{"compound": "Sr2InPaO6", "space_group": "No. 14", "method": "r2SCAN", "shear modulus [GPa]": 60, "E [GPa]": 157}
{"compound": "BaZn2O3", "space_group": "Immm", "method": "r2SCAN", "shear modulus [GPa]": 56, "E [GPa]": 146}
{"compound": "Sc3C2", "space_group": "No. 70", "method": "PBEsol", "shear modulus [GPa]": 74, "E [GPa]": 180}
{"compound": "La2Lu3YMoSb2", "space_group": "No. 25", "method": "r2SCAN", "shear modulus [GPa]": 25, "E [GPa]": 65}
{"compound": "CaTe3", "space_group": "No. 123", "method": "r²SCAN+rVV10", "shear modulus [GPa]": 15, "E [GPa]": 42}
{"compound": "Li2PrGe2", "space_group": "No. 139", "method": "r2SCAN", "shear modulus [GPa]": 43, "E [GPa]": 100}
{"compound": "Ca5LaCu16Al7", "space_group": "No. 123", "method": "r2SCAN", "shear modulus [GPa]": 43, "E [GPa]": 110}
{"compound": "YTi5Pt5AuSnGe5", "space_group": "No. 25", "method": "r2SCAN", "shear modulus [GPa]": 63, "E [GPa]": 164}
{"compound": "cubic perovskite CsHgF3", "method": "r2SCAN", "shear modulus [GPa]": 19, "E [GPa]": 52}
{"compound": "NiRhBi4", "space_group": "No. 14", "method": "r²SCAN+rVV10", "shear modulus [GPa]": 20, "E [GPa]": 57}
{"compound": "HgBe7Te8", "space_group": "No. 5", "method": "r2SCAN", "shear modulus [GPa]": 37, "E [GPa]": 90}
{"compound": "AcBr3", "space_group": "No. 176", "method": "r²SCAN+rVV10", "shear modulus [GPa]": 15, "E [GPa]": 39}
{"compound": "Cd3(BO3)N", "space_group": "No. 160", "method": "r2SCAN", "shear modulus [GPa]": 32, "E [GPa]": 87}
{"compound": "RbV4O10", "space_group": "No. 71", "method": "r2SCAN", "shear modulus [GPa]": 18, "E [GPa]": 47}
{"compound": "Na6Ti14N21", "space_group": "No. 147", "method": "r2SCAN", "shear modulus [GPa]": 96, "E [GPa]": 238}
{"compound": "W2OsN", "space_group": "No. 187", "method": "r2SCAN", "shear modulus [GPa]": 227, "E [GPa]": 570}
{"compound": "La4FeIr5", "space_group": "No. 55", "method": "r2SCAN", "shear modulus [GPa]": 19, "E [GPa]": 55}
{"compound": "Mg4VO5", "space_group": "No. 166", "method": "r2SCAN", "shear modulus [GPa]": 130, "E [GPa]": 310}
{"compound": "Sr3SbBr3", "space_group": "No. 221", "method": "r2SCAN", "shear modulus [GPa]": 18, "E [GPa]": 45}
{"compound": "MnRhP", "space_group": "No. 189", "method": "r2SCAN", "shear modulus [GPa]": 77, "E [GPa]": 202}
{"compound": "UV2O8", "space_group": "Pnma", "method": "r2SCAN", "shear modulus [GPa]": 17, "E [GPa]": 42}
{"compound": "MnZn2P2", "space_group": "No. 164", "method": "r2SCAN", "shear modulus [GPa]": 38, "E [GPa]": 99}
{"compound": "Sc3Ru2GaGe2", "space_group": "No. 63", "method": "r2SCAN", "shear modulus [GPa]": 54, "E [GPa]": 141}
{"compound": "V3Te3I", "space_group": "No. 156", "method": "r²SCAN+D4", "shear modulus [GPa]": 18, "E [GPa]": 45}